Calculated properties

formula  case  functional  remark  O 1s core-level shift (CLS) from the mean O binding energy in the pristine film [eV]
InGaZnO4 in a low-density amorphous state at 5.24 g/cm³  O atom (neighbours Zn at 1.99 Å (which has 4 O), Zn at 2.08 Å (4 O), In at 2.10 Å (5 O), In at 2.19 Å (6 O)), undefected host, quenched structure no. 6  LAK ΔSCF on r2SCAN geometries  not checked against measurements; a learned potential made the glass  -0.10